{"compound": "calcite-type ScBO3", "space_group": "R-3c", "method": "r²SCAN", "electronic contribution to the dielectric constant from r2SCAN": 3.63}
{"compound": "trigonal InZrI₃", "space_group": "#162", "method": "r²SCAN", "electronic contribution to the dielectric constant from r2SCAN": 6.60}
{"compound": "monoclinic ZrSn₂O₆", "space_group": "#12", "method": "r²SCAN", "electronic contribution to the dielectric constant from r2SCAN": 4.03}
{"compound": "calcite-type AlBO3", "space_group": "R-3c", "method": "r²SCAN", "electronic contribution to the dielectric constant from r2SCAN": 3.04}
{"compound": "SrPdH4", "space_group": "C2/c", "method": "r²SCAN", "electronic contribution to the dielectric constant from r2SCAN": 5.16}
{"compound": "AlAsO4", "space_group": "I41md", "method": "r²SCAN", "electronic contribution to the dielectric constant from r2SCAN": 3.88}
{"compound": "tetragonal HgAu₂O₄", "space_group": "#88", "method": "r²SCAN", "electronic contribution to the dielectric constant from r2SCAN": 7.83}
{"compound": "tetragonal Be₂SeS", "space_group": "#122", "method": "r²SCAN", "electronic contribution to the dielectric constant from r2SCAN": 5.28}
{"compound": "CsInTe2", "space_group": "I4/mcm", "method": "r²SCAN", "electronic contribution to the dielectric constant from r2SCAN": 6.05}
{"compound": "rhombohedral Li₂MgSe₂", "space_group": "#160", "method": "r²SCAN", "electronic contribution to the dielectric constant from r2SCAN": 4.02}
{"compound": "orthorhombic NdLuSc₂O₆", "space_group": "#73", "method": "r²SCAN", "electronic contribution to the dielectric constant from r2SCAN": 4.14}
{"compound": "chalcopyrite ZnSnP2", "space_group": "I-42d", "experiment": "electronic permittivity = 8.08 (chalcopyrite, 300 K)", "method": "r²SCAN", "electronic contribution to the dielectric constant from r2SCAN": 10.56}
{"compound": "rhombohedral Na₃BiSe₃", "space_group": "#161", "method": "r²SCAN", "electronic contribution to the dielectric constant from r2SCAN": 6.33}
{"compound": "monoclinic BeAl₄S₇", "space_group": "#9", "method": "r²SCAN", "electronic contribution to the dielectric constant from r2SCAN": 4.57}
{"compound": "tetragonal HgAl₂SiAs₄", "space_group": "#121", "method": "r²SCAN", "electronic contribution to the dielectric constant from r2SCAN": 10.89}
{"compound": "rhombohedral GaAlF₆", "space_group": "#155", "method": "r²SCAN", "electronic contribution to the dielectric constant from r2SCAN": 2.08}
{"compound": "Cs2TiMo3O12", "space_group": "P321", "method": "r²SCAN", "electronic contribution to the dielectric constant from r2SCAN": 2.87}
{"compound": "rhombohedral TiSnO₃", "space_group": "#160", "method": "r²SCAN", "electronic contribution to the dielectric constant from r2SCAN": 6.80}
{"compound": "monoclinic Cs₂Ag₂Cu₂TaVTe₈", "space_group": "#4", "method": "r²SCAN", "electronic contribution to the dielectric constant from r2SCAN": 7.17}
{"compound": "orthorhombic ScMoB₄", "space_group": "#55", "method": "r²SCAN", "electronic contribution to the dielectric constant from r2SCAN": 35.76}
{"compound": "CoAlO3", "space_group": "R3c", "method": "r²SCAN", "electronic contribution to the dielectric constant from r2SCAN": 6.71}
{"compound": "monoclinic Ba₂Sr₂AsPH₂", "space_group": "#4", "method": "r²SCAN", "electronic contribution to the dielectric constant from r2SCAN": 6.71}
{"compound": "orthorhombic Cs₂SnTe₄", "space_group": "#62", "method": "r²SCAN", "electronic contribution to the dielectric constant from r2SCAN": 8.61}
{"compound": "BaZnSnWO6", "space_group": "R3m", "method": "r²SCAN", "electronic contribution to the dielectric constant from r2SCAN": 4.82}
{"compound": "triclinic Tl₂Ba₂Mg₁₁Sb₂F₃₄", "space_group": "#2", "method": "r²SCAN", "electronic contribution to the dielectric constant from r2SCAN": 2.34}
{"compound": "monoclinic Cs₂ReN₃", "space_group": "#9", "method": "r²SCAN", "electronic contribution to the dielectric constant from r2SCAN": 4.35}
{"compound": "triclinic Y₂W₃O₁₂", "space_group": "#2", "method": "r²SCAN", "electronic contribution to the dielectric constant from r2SCAN": 3.86}
{"compound": "double perovskite Ba2YSbO6", "space_group": "Fm-3m", "method": "r²SCAN", "electronic contribution to the dielectric constant from r2SCAN": 3.95}
{"compound": "orthorhombic Mg₃As₂", "space_group": "#43", "method": "r²SCAN", "electronic contribution to the dielectric constant from r2SCAN": 7.98}
{"compound": "monoclinic HgCdO₂", "space_group": "#12", "method": "r²SCAN", "electronic contribution to the dielectric constant from r2SCAN": 5.46}
{"compound": "SiC", "space_group": "Pbca", "experiment": "SiC (3C, F-43m): electronic permittivity = 6.52", "method": "r²SCAN", "electronic contribution to the dielectric constant from r2SCAN": 6.55}
{"compound": "triclinic Ba(IO₃)₂·H₂O", "space_group": "#2", "method": "r²SCAN", "electronic contribution to the dielectric constant from r2SCAN": 3.32}